Calculated properties

When gaseous In(SiMe3) (name: (trimethylsilyl)indium) is calculated with ωB97M-V//ωB97X-D3(BJ) (remark: not checked against measurements), the ionization energy (adiabatic) is 6.32 eV.